Computed values

Q: What does DFT (r2SCAN) give for a rhombohedral Ba2PCl(11-20) slab (space group R-3m) (9.2 Å thick film)?
A: The electron affinity is 1.51 eV.